DFT results

| Formula | Space group | Theory | Result |
|---|---|---|---|
| orthorhombic ZrNiRhCu | Pmmm | r2SCAN | quadrupole coupling size (Cu) 14.3 MHz; highest NQR line (Cu) 7.84 MHz |
| Ba2LaGaSe5 | Cmc21 | HSE06 | calculated least direct gap 1.76 eV; calculated band gap with spin-orbit coupling 1.68 eV |
| Tl(NH3)2Cl | C2/c | r²SCAN+rVV10 | energy above hull 9 meV/atom; cohesive energy 3.25 eV/atom; density 3.71 g/cm³; formation energy with spin-orbit coupling -0.511 eV/atom |
| Rb3MgCl5 | I4/mcm | r²SCAN+rVV10 | energy of formation -2.3 eV/atom |